Computed values

Ruddlesden-Popper Ti3Ca4O10 was studied in DFT (r2SCAN), where its Ca RMS displacement per axis at 298 K equals 0.085 Å, its Ti RMS displacement per axis at 298 K equals 0.068 Å and its O RMS displacement per axis at 298 K equals 0.082 Å.

Within r2SCAN+rVV10, ordered CdSe0.5S0.5 (P-4m2, tetragonal) is found to have a Cd RMS displacement per axis at 298 K of 0.146 Å, a Se RMS displacement per axis at 298 K of 0.131 Å and a S RMS displacement per axis at 298 K of 0.129 Å.

Within DFT (r2SCAN), OsSe2 (Pa-3) is found to have an Os RMS displacement per axis at 298 K of 0.048 Å and a Se RMS displacement per axis at 298 K of 0.054 Å.

ZrMnSe3 (P2_1/m, monoclinic) was studied in r2SCAN+rVV10, where its Mn RMS displacement per axis at 298 K equals 0.120 Å, its Zr RMS displacement per axis at 298 K equals 0.099 Å and its Se RMS displacement per axis at 298 K equals 0.097 Å.